DFT results

a-HfO₂ surface covered with fluorine at 6.7 atoms/nm², tricarbonyl(trimethylenemethane)ruthenium adsorbed on a full inhibitor layer of butanethiol (bound by BuSH + F* → C4H9S* + HF; 4.2 per nm²), less one molecule per cell,, 1.19 nm² supercell, gas pressure 10 Pa
functional: transition-state theory on ωB97M-V//r2SCAN+rVV10
remark: not checked against measurements; one patch of a glass that a learned potential made; the slab has a lower form; with estimated vibrations
lg θeq for molecular adsorption at 250 °C, with no reactions considered: -6.2

(2×1)-O/W(110) with 1/2 ML of O at 3-fold sites, MoCl5 adsorbed on a full inhibitor layer of (dimethylamino)trimethylsilane (bound by SiMe3(NMe2) → SiC3H9* + C2H6N*; 1.2 per nm²), less one molecule per cell,, 1.70 nm² supercell
functional: transition-state theory on r2SCAN+rVV10
remark: not checked against measurements; with estimated vibrations
activation energy for molecular desorption from the Arrhenius equation at 400 °C: 3.61 eV
log10 of the pre-exponential factor for molecular desorption in s⁻¹ at 400 °C: 17.6
log10(k_des/s⁻¹) for molecular desorption at 250 °C: -17.2
log10(k_des/s⁻¹) for molecular desorption at 400 °C: -9.4
log10(k_des/s⁻¹) for molecular desorption at 550 °C: -4.5

clean TiN(100), reaction C4H10O3P* + H2 → BuPO3H2 + H* at a full inhibitor layer of butylphosphonic acid (bound by BuPO3H2 → PC4H10O3* + ½ H2; 5.6 per nm²), 1.78 nm² supercell, gas pressure 10 Pa
functional: transition-state theory on r2SCAN+rVV10
remark: this method missed its lab check on layers' densities and losses; a higher saddle may lie on the way
log10 of the site-normalised net rate (s⁻¹) at 150 °C, parallel reactions not considered: -36.7
log10 of the site-normalised net rate (s⁻¹) at 250 °C, parallel reactions not considered: -27.5
log10 of the site-normalised net rate (s⁻¹) at 350 °C, parallel reactions not considered: -21.2
log10 of the site-normalised net rate (s⁻¹) at 450 °C, parallel reactions not considered: -16.9

SiOCH model surface of methylated a-SiO₂ (2.8 Si-CH₃/nm², 1.4 OH/nm²), tricarbonyl(trimethylenemethane)ruthenium adsorbed on a full inhibitor layer of (tert-butyl)(dimethylamino)dimethylsilane (bound by SiMe2(tBu)(NMe2) + H* → SiC6H15* + C2H7N; 0.7 per nm²), 1.45 nm² supercell, gas pressure 10 Pa
functional: transition-state theory on r2SCAN+rVV10
remark: not checked against measurements; one patch of a glass that a learned potential made; the slab may have a lower form; with estimated vibrations
lg θeq for molecular adsorption at 250 °C, with no reactions considered: -8.9

bare Ru(0001) slab, reaction [C5H14NSi]* + CoCp2 → C5H5* + [C5H14NSi]Co(C5H5)* (CoCp2 = bis(cyclopentadienyl)cobalt) at a full inhibitor layer of (dimethylamino)trimethylsilane (bound by SiMe3(NMe2) → SiC5H14N* + ½ H2; 1.9 per nm²), 1.57 nm² supercell, gas pressure 10 Pa
functional: transition-state theory on r2SCAN+rVV10
remark: not checked against measurements; from a constrained structure, not a true saddle; its electronic state is in doubt; the final products' energy is unknown; with estimated vibrations
log10 of the site-normalised net rate (s⁻¹) at 150 °C, parallel reactions not considered: -37.5
log10 of the site-normalised net rate (s⁻¹) at 250 °C, parallel reactions not considered: -30.5
log10 of the site-normalised net rate (s⁻¹) at 350 °C, parallel reactions not considered: -25.7

Cu(100)(c(2×2))-Cl with Cl at θ = 0.5 in hollow sites of fourfold coordination, reaction Cl* + MoO2Cl2 → MoO2Cl3* (bound by one of its O in the place of that Cl), 1.01 nm² supercell
functional: RPBE//r2SCAN+rVV10
remark: r2SCAN+rVV10 missed its lab check on barriers; a higher saddle may lie on the way; the saddle may be that of another motion
reaction barrier from the adsorbed state: 1.45 eV
ΔE‡ relative to the separated reactants: 1.74 eV